Calculated properties

EuCd(CO3)2 (R-3) was studied in DFT-r2SCAN, where its theoretical density equals 4.98 g/cc, its signed distance to the hull of all other phases (positive above) equals 28 meV atom⁻¹, its cohesion energy equals 5.47 eV per atom and its density of states at the Fermi energy equals 0.11 per eV per atom.
Within r2SCAN+rVV10, trigonal F6GeHg3O2 (#164) is found to have a theoretical density of 7.10 g/cc, a signed distance to the hull of all other phases (positive above) of -47 meV atom⁻¹ and a cohesion energy of 3.21 eV per atom.